Computed values

monoclinic Cu1 S4 (space group P2) by DFT-PBE => volume per atom 32.0 A^3/atom
rhombohedral Ga1 Mn2 Pd4 Sb1 (space group R-3m) by DFT (r2SCAN) => volume per atom 15.7 A^3/atom